crystal; symmetry; method; remark; result
Ge7Si9; Pm; r2SCAN with spin–orbit coupling; The undoped crystal's own electrons and holes change the coefficient by 10 μV/K or more up to 10¹⁸ per cm³ at 600 K and up to 10¹⁹ at 900 K, and the second set's often at heavier doping and lower temperature too. Those values hang on the gap, and on giving electrons and holes the same relaxation time. r2SCAN usually makes a gap too narrow. HSE06 gives these bands a gap of 0.95 eV; undoped Seebeck coefficient along the best-conducting direction at 900 K 50 uV/K
gamma-In2Se3; -; r2SCAN with spin–orbit coupling; -; undoped thermopower at 900 K with ∇T along c -770 uV/K